Simulation summary

When CaPbTe₂ (110) (space group P4/mmm) is calculated with band alignment in G0W0 (on r2SCAN's bands), the IP (G0W0) is 5.25 eV, the electron affinity from one-shot GW is 3.63 eV, the G₀W₀ hole barrier Φh from Si at the lowest-energy surface is -0.69 eV, the G0W0 min(CBO, VBO) vs. Si is -0.69 eV and the G0W0 conduction band offset at the most stable surface relative to silicon is 0.99 eV.
We ran band alignment in G0W0 (on r2SCAN's bands) on HgAu₂Se₂ (201) (space group C2/m) (remark: the crystal distorts in a learned potential) and found that its IP (G0W0) is 6.28 eV and its EA (G0W0, most stable surface) is 4.20 eV.
When the (110) surface of SiSe2 (space group I-42d) (atoms: as cut) is calculated with band alignment in G0W0 (on r2SCAN's bands), the IP (G0W0) is 7.33 eV and the electron affinity from one-shot GW is 3.43 eV.
When MgB₂C₂ (001) (space group Pnnm) is calculated with band alignment in G0W0 (on r2SCAN's bands), the IP (G0W0) is 5.51 eV and the electron affinity from one-shot GW is 3.15 eV.
When the (0001) surface of Ge3As2Te6 (space group R-3m) is calculated with band alignment in G0W0 (on r2SCAN's bands), the IP (G0W0) is 4.80 eV and the EA (G0W0, most stable surface) is 4.59 eV.
We ran band alignment in G0W0 (on r2SCAN's bands) on Sn₂Sb₂Te₅ (0001) (space group P-3m1) and found that its IP (G0W0) is 5.03 eV and its EA (G0W0, most stable surface) is 4.54 eV.